First-principles data

At the PBEsol level, the (1 1 0) face of Ag5ScY4 (P4/mmm, #123) (film thickness 5.0 Å) shows an E_surf of 1.12 J/m^2.